Calculated properties

monoclinic AlNbO$_4$, uniaxial strain ∥ [010]: -1.6% by PBE0@PBE → calculated electronic band gap 6.33 eV
SrAl$_2$As$_2$ (R$\bar{3}$m, no. 166) by vdW-DF3-opt2 → calculated electronic band gap 0.17 eV
GeS (P4/nmm) by DFT-HSE06 → calculated electronic band gap 1.12 eV [observed: GeS (orthorhombic, Pnma): band gap = 1.65 eV (direct)]
InB6As7 (R3) by DFT-HSE06 → calculated electronic band gap 1.84 eV